According to PBEsol, V3Mn3Sn2 (space group P-6m2) (-0.8% biaxial strain in the (0001) plane) has an out-of-plane strain normal to (0001) of 0.723 %.

According to PBEsol, Ag2InScO4 (space group P-3m1) (+1% biaxial strain in the (0001) plane) has an out-of-plane strain normal to (0001) of -0.528 %.

According to PBE, ScGaAl2O6 (space group R3) (+1.5% biaxial strain in the (0001) plane) has an out-of-plane strain normal to (0001) of -0.967 %.

According to PBEsol, AgCrSeTe (space group R3m) (-1.5% biaxial strain in the (0001) plane) has an out-of-plane strain normal to (0001) of 1.161 %.

According to PBE+D3(BJ), Hf2ZrS6 (space group R-3) (+1.5% biaxial strain in the (0001) plane) has an out-of-plane strain normal to (0001) of -0.606 %.

At the PBE level, Pb2SiGe3 (space group P3m1) (+2% biaxial strain in the (0001) plane) shows an out-of-plane strain normal to (0001) of -1.350 %.

According to PBEsol, wurtzite AlSb (space group P6_3mc) (+2.4% biaxial strain in the (0001) plane) has an out-of-plane strain normal to (0001) of -1.118 %.

At the PBE level, CuCrAsI (space group R3m) (+1% biaxial strain in the (0001) plane) shows an out-of-plane strain normal to (0001) of -1.082 %.

According to PBE, NaLiNb2O6 (space group R3) (+0.5% biaxial strain in the (0001) plane) has an out-of-plane strain normal to (0001) of -0.255 %.

According to PBE+D3(BJ), SbVSe4 (space group P-6m2) (+1% biaxial strain in the (0001) plane) has an out-of-plane strain normal to (0001) of -0.777 %.

According to rev-vdW-DF2, WNbSe2Te2 (space group P3m1) (+1.6% biaxial strain in the (0001) plane) has an out-of-plane strain normal to (0001) of -0.842 %.

According to r2SCAN+D3(BJ), InSbSe3 (space group R3m) (-1.5% biaxial strain in the (0001) plane) has an out-of-plane strain normal to (0001) of 1.451 %.

According to PBEsol, Ba3IrMn2O9 (space group R3m) (-1.5% biaxial strain in the (0001) plane) has an out-of-plane strain normal to (0001) of 0.795 %.

At the PBE level, In3ScO6 (space group R3) (-1% biaxial strain in the (0001) plane) shows an out-of-plane strain normal to (0001) of 1.004 %.

According to PBEsol, BiNiO3 (space group R3c) (-0.8% biaxial strain in the (0001) plane) has an out-of-plane strain normal to (0001) of 0.891 %.

According to PBE+D3(BJ), CdI2-type PtO2 (+1.2% biaxial strain in the (0001) plane) has an out-of-plane strain normal to (0001) of -1.456 %.